Calculated properties

hydroxylated α-cristobalite SiO2(101) (single silanols, 4.9 OH/nm²), band of the bend of OH bonded to Hf and Si (one mode per cell) at the reacting site before the step O-HfCl3* + O → O-HfOCl2* + Cl (earlier: HfCl4 binds at O-H and loses Cl as HCl), in-plane cell area of 1.6 nm²
functional: PBEsol
remark: not checked against measurements
out-of-plane IR intensity per cell: 110 km/mol